A (11-20)-oriented surface of FeLaSi2 in R-3m, rhombohedral (5.9 Å slab) was studied in PBEsol+DMFT, where its largest lasting moment of a d shell in the paramagnet equals 1.244 μB, its largest instantaneous moment of a d shell equals 2.022 μB and its mass enhancement of the quasiparticles equals 2.022.
Within DFT (PBEsol), HgRbBr3 in C2/m, monoclinic is found to have a mean electron mass of 0.37 electron masses.
A neutral missing Mo atom (site 5 of 7) in Mo13Nb3 in Amm2, orthorhombic (supercell of 32 atoms) was studied in DFT (r2SCAN), where its density of states within about 0.4 eV of the Fermi level equals 0.594 states/eV per atom.
Within DFT (r2SCAN), a (10-10)-oriented surface of Ti6BP2 in P-62m, hexagonal (22.6 Å slab) is found to have a density of states within about 0.2 eV of the Fermi level of 0.651 states/eV per atom.